DFT results

crystal, symmetry, system, theory, remark, result
InSb2Se3, P-3m1, "neutral Sb vacancy (3-fold site), 48 atoms per supercell", MS1, doubtful, total spin moment per cell 1 μB
Al2SiO5, Pnnm, "Cd substituting for Al (5-fold site), 1 in 8", DFT (PBEsol), -, total spin moment per cell 1 μB; max. atomic spin moment ms 0.163 μB
CdI2-type silicon(IV) sulfide, P-3m1, -, rMS-RPBEl, -, directional harmonic mean hole mass ⟨1/mh*⟩⁻¹ 0.501 m₀
lutetium vanadate, P2/c, "(001) surface, 10.1-Å-thick slab", DFT (PBEsol), -, avg. NN distance rNN 1.817 angstrom; vertical distance between the film's topmost and bottommost nuclei 9.689 angstrom; min. internuclear distance 1.689 angstrom
In3BN4, P-43m, "neutral In vacancy, pure-element reservoirs, 64-atom supercell", PET-OMAD-S (machine-learned potential), -, ΔEf 5.09 eV
La5PdCu2, Fmmm, "neutral Pd vacancy, 32 atoms per supercell", DFT (r2SCAN), -, average displacement of first-nearest-neighbor atoms away from the defect site -0.015 angstrom; maximum host-atom displacement 0.255 angstrom
LaRuNAs, P4/nmm, "(100) surface, 6.1 Å film", PET-OMat-S (machine-learned potential), -, surface energy per unit area 1.28 J m⁻²
La6Pd3PtGe4, C2, -, hybrid DFT (HSE06), -, cell volume per atom 25.5 A^3/atom
Ti2Pd2InGa, P-6m2, "neutral Ga vacancy, 36-atom cell", HISS, -, average DOS within approximately ±0.4 eV of the Fermi level 0.490 states/eV per atom
Tl2ZrBr6, R-3, "Cd on the Tl site, on 1 of 8 sublattice sites", rVV10, -, ΔE_sub 1.44 eV
vanadium(II) oxide, P4/nmm, "(100) surface, 7.0-Å-thick slab", HISS, -, work function Φ 3.26 eV
NiCu2, P-3m1, -, MACE-MPA-0 (machine-learned potential), -, cell volume per atom 11.5 A^3/atom